DFT results

TiB<sub>2</sub>O<sub>5</sub> [Amm2, orthorhombic] was studied in r2SCANh, where its net spin moment equals 0.00 μ_B/atom.
Within r²SCAN, Li3SrC16(BO3) [P-6m2] is found to have a net spin moment of 0.00 μ_B/atom.
Within r²SCAN, KGaO<sub>2</sub> [Pna2<sub>1</sub>, orthorhombic] is found to have a net spin moment of 0.00 μ_B/atom.
Mg6PN3 [Ia-3] was studied in r²SCAN, where its net spin moment equals 0.00 μ_B/atom.
Si<sub>2</sub>BAsO<sub>8</sub> [P-4, tetragonal] was studied in r²SCAN, where its net spin moment equals 0.00 μ_B/atom.
BeAlAsTe [Pmm2, orthorhombic] was studied in r²SCAN, where its net spin moment equals 0.00 μ_B/atom.
NiPdP4 [P-1] was studied in r2SCAN+rVV10, where its net spin moment equals 0.00 μ_B/atom.
Within r²SCAN, VRe<sub>2</sub>B [Cmcm, orthorhombic] is found to have a net spin moment of 0.00 μ_B/atom.